## O vacancy with 2 N in place of 2 O beside it near the interface of amorphous HfO2 on amorphous In2O3, 1.0 Å into the a-HfO2 from interface 1
r²SCAN results
remark: one site in one model; one charge is only metastable; involves a charge at which two N have bonded as N2 or its anion; the defect moves or rebonds away from this site; an unsure charge correction; its depth differs with its charge; the same calculation in HSE06 missed its lab check
transition level above valence band of amorphous In2O3 (+6/+5): 1.42 eV